{"formula": "Gd4BiSbN4", "sg": "P4/mmm", "xc": "HISS", "calculated bandgap energy [eV]": 0.00}